Compound & Symmetry & System & Theory & Remark & Result \\
\hline
the reaction cyclo[CCCHCHCHCH]* + O* → cyclo[CCCCHCHCH]* + OH* on Ir(211) & - & - & r2SCAN+rVV10//rev-vdW-DF2 & the same calculation in rev-vdW-DF2 missed its lab check; the barrier may be too low, as DFT didn't follow the whole path & activation energy relative to the separately adsorbed reactants 1.92 eV \\
bare Mo(110) & - & reaction [C4H10N]* + MoCl5 → Cl* + [C4H10N]MoCl4* at a full inhibitor layer of butylamine (bound by BuNH2 → C4H10N* + ½ H2; 5.9 per nm²), less one molecule per cell,, 1.54 nm² cell & rev-vdW-DF2//r2SCAN+rVV10 & not checked against measurements & energy of the separated products relative to the separated reactants -0.67 eV \\
diamond cubic silicon & Fd-3m & Nb at an interstitial site, total magnetic moment 3 μB for q = +2 and 2 μB for q = +1 & hybrid DFT (HSE06) & such barriers missed their lab check, and real ones can be far lower & electron capture barrier from Marcus theory (initial charge state +2) 2.24 eV; classical barrier to hole trapping by the defect in charge state +1, from configuration-coordinate curves 0.06 eV; hole capture barrier from Marcus theory (initial charge state +1) 0.06 eV \\
gaseous SnBr2⁻ & - & doublet, anion of: tin dibromide & ωB97X-D3(BJ) & - & zero-point energy 0.029 eV \\
α-quartz silicon dioxide & - & defect pair of H at an interstitial site and a substitutional Zr impurity at the Si site, charge state +1, C1 symmetry & RPBE at r2SCAN's lattice & - & H-O bond distance at the defect site 0.995 Å; H...O separation between the hydrogen of the defect and the closest acceptor it points towards 1.954 Å \\
polar orthorhombic (Pca21) Hf0.5Zr0.5O2 with Lu on 6.25% of the cation sites and Ta on 6.25% of the cation sites & - & stress-free, one quasi-random Hf14Zr14Lu2Ta2O64 cell, uniform polarization reversal with oxygen crossing the cation planes, through Pbcm & DFT-PBEsol & the same calculation in r2SCAN+rVV10 missed its lab check; real films switch at far lower fields & forward intrinsic coercive field (maximum-slope estimate from the switching path) 16.7 MV/cm; intrinsic coercive field from the maximum slope of the switching path, backward 16.7 MV/cm \\
ZrO2 & P42/nmc & P on Zr's site & DFT (r2SCAN) & - & distance between P and its nearest neighbor O in the +1 charge state 1.57 Å; phosphorus displacement from the lattice site in the +1 charge state 0.00 Å; distance between P and its nearest neighbor O in the -1 charge state 1.63 Å; phosphorus displacement from the lattice site in the -1 charge state 0.66 Å \\
the reaction CH3N(C)CHCN(CH2)CH3* + O* → CH3N(C)CHCN(CH)CH3* + OH* on Co(0001) & - & - & rev-vdW-DF2 & not checked against measurements & ΔE of reaction with adsorbates at infinite separation 0.13 eV \\